At the rev-vdW-DF2 level, the reaction AlFI2* → AlI2* + F* on Al-terminated Al3Ti(110) shows a d(Al–F) at the transition state for the bond being cleaved of 3.13 Å, an imaginary frequency of the transition state (magnitude, rigid slab) of 114 cm⁻¹, a total net Bader charge of the adsorbed species in the TS geometry of -1.60 e and a zero-point vibrational energy correction to the forward reaction barrier of -0.02 eV.
According to rev-vdW-DF2, the AlF₂* → AlF* + F* step on the Al-terminated γ-TiAl(110) slab has a d(Al–F) at the transition state for the bond being cleaved of 3.34 Å, an imaginary frequency of the transition state (magnitude, rigid slab) of 104 cm⁻¹, a total net Bader charge of the adsorbed species in the TS geometry of -1.21 e and a zero-point vibrational energy correction to the forward reaction barrier of -0.02 eV.
At the rev-vdW-DF2 level, AlH(CH₃)₂F(a) → AlH(CH₃)₂(a) + F(a) on the Al-terminated (100) face of RuAl shows a d(Al–F) at the transition state for the bond being cleaved of 3.39 Å, an imaginary frequency of the transition state (magnitude, rigid slab) of 67 cm⁻¹, a total net Bader charge of the adsorbed species in the TS geometry of -1.26 e and a zero-point vibrational energy correction to the forward reaction barrier of -0.01 eV.
At the rev-vdW-DF2 level, the loss of one F atom from adsorbed AlF₂ to the Rh(211) surface, leaving AlF* and F* shows a d(Al–F) at the transition state for the bond being cleaved of 2.52 Å, an imaginary frequency of the transition state (magnitude, rigid slab) of 187 cm⁻¹, a total net Bader charge of the adsorbed species in the TS geometry of 0.54 e and a zero-point vibrational energy correction to the forward reaction barrier of -0.02 eV.